* Ta4Nb3VC8 [P2/m], neutral V-on-Nb antisite (site 1 of 2), 32-atom cell: r²SCAN+SOC density of states within about 0.4 eV of the Fermi energy 0.379 states/eV per atom
* Hf₃NbAl₂C₂ [P3m1, trigonal]: MS-B86bl density of states within about 0.4 eV of the Fermi energy 0.322 states/eV per atom
* Ta2Rh5Ni [Pbam], neutral Rh vacancy (site 3 of 3), 32-atom cell: HSE12s density of states within about 0.4 eV of the Fermi energy 0.450 states/eV per atom
* Hf₂Nb₂CN₃ [P4/mmm, tetragonal], titanium atom occupying a hafnium lattice site (next to 6 N), 1 in 8: HSE06 density of states within about 0.4 eV of the Fermi energy 0.341 states/eV per atom
* Co4AsSb3 [Pmm2], P substituting for As, 1 in 4: PBEsol density of states within about 0.4 eV of the Fermi energy 0.689 states/eV per atom
* Pt5S4Se6 [P3m1], neutral Se-on-Pt antisite (site 2 of 5), 60-atom cell: rVV10 density of states within about 0.4 eV of the Fermi energy 0.234 states/eV per atom
* In3Se3S [R-3m]: PBEsol density of states within about 0.4 eV of the Fermi energy 0.321 states/eV per atom, Hill shear modulus 9.59 GPa, Hill Young's modulus E_H 27.17 GPa, Γ-point frequency of the computational cell's topmost phonon branch 260.1 1/cm, enthalpy of mixing ΔH_mix from the Fd-3m end members In₃S₄ and In₃Se₄ 3.920 meV per atom, Poisson's ratio (Voigt–Reuss–Hill average) 0.416
* Sr₂MgAu₃Al₄ [P-4m2, tetragonal], neutral strontium self-interstitial, 30-atom cell: r2SCAN density of states within about 0.4 eV of the Fermi energy 0.407 states/eV per atom
* YIrGe [Pnma, orthorhombic], neutral iridium vacancy, 24-atom cell: r2SCAN density of states within about 0.4 eV of the Fermi energy 0.437 states/eV per atom
* SrRh₆As₄ [P-6m2, hexagonal], tin atom occupying an arsenic lattice site (9-fold site), 1 in 12: r2SCAN density of states within about 0.4 eV of the Fermi energy 0.471 states/eV per atom
* Hf2TaS4Se2 [P-3m1], Te substituting for S (site 1 of 2), 6.25% Te: r²SCAN+D3(BJ) (remark: doubtful: the k-mesh, or the interpolation on it, may be too coarse) density of states within about 0.4 eV of the Fermi energy 0.254 states/eV per atom
* In₄N₃P [P3m1, trigonal]: LDA density of states within about 0.4 eV of the Fermi energy 0.087 states/eV per atom
* Sr₂RuCo₃Ge₄ [C222, orthorhombic], gold atom occupying a cobalt lattice site (site 2 of 3), 1 in 9: PBEsol (remark: doubtful: it relaxed to a cell whose proportions differ from the given one's by over 8%) density of states within about 0.4 eV of the Fermi energy 0.591 states/eV per atom, electron spin polarization in an energy window around E_F 4.30 %, total spin moment per cell 1.895 μ_B, maximum local spin moment 0.726 μ_B
* Zr2TaNb3N6 [Pm], P substituting for N (next to 3 Nb and 3 Zr), 1 in 12: HSE06 density of states within about 0.4 eV of the Fermi energy 0.266 states/eV per atom
* MgPt₂In [P4/mmm, tetragonal], silver atom occupying a platinum lattice site, 1 in 16: r2SCAN density of states within about 0.4 eV of the Fermi energy 0.323 states/eV per atom
* Sn₃Si₄C₃ [P1, triclinic]: PBEsol density of states within about 0.4 eV of the Fermi energy 0.203 states/eV per atom
* δ-Al₃Ni₂, silver atom occupying a nickel lattice site, 1 in 12: PBEsol density of states within about 0.4 eV of the Fermi energy 0.280 states/eV per atom
* Fe₁₁Co₂Pt₂Ni [Pmm2, orthorhombic], neutral cobalt vacancy (site 1 of 2), 32-atom cell: r2SCAN density of states within about 0.4 eV of the Fermi energy 0.617 states/eV per atom, electron spin polarization in an energy window around E_F -55.60 %, total spin moment per cell 74.35 μ_B, maximum local spin moment 3.235 μ_B
* HfNb₂Te₆ [C2/m, monoclinic]: r²SCAN+D3(BJ) density of states within about 0.4 eV of the Fermi energy 0.529 states/eV per atom
* La₈IrPt₅ [I-4, tetragonal], hafnium atom occupying a lanthanum lattice site (next to 3 Pt), 12.5% Hf: PBEsol density of states within about 0.4 eV of the Fermi energy 0.801 states/eV per atom
* Y₂Rh₃Au [R-3m, rhombohedral], neutral yttrium vacancy, 24-atom cell: PBEsol density of states within about 0.4 eV of the Fermi energy 0.771 states/eV per atom
* Sc₅Ir₆Sn [C2/m, monoclinic]: r²SCAN+SOC density of states within about 0.4 eV of the Fermi energy 0.296 states/eV per atom
* Mn₂Pt₉Sn [P4/mmm, tetragonal], neutral tin-on-manganese antisite, 24-atom cell: PBEsol density of states within about 0.4 eV of the Fermi energy 0.696 states/eV per atom, electron spin polarization in an energy window around E_F 29.25 %, total spin moment per cell 13.06 μ_B, maximum local spin moment 3.862 μ_B
* Ta₄AuC₂As [P-6m2, hexagonal]: HSE06 density of states within about 0.4 eV of the Fermi energy 0.292 states/eV per atom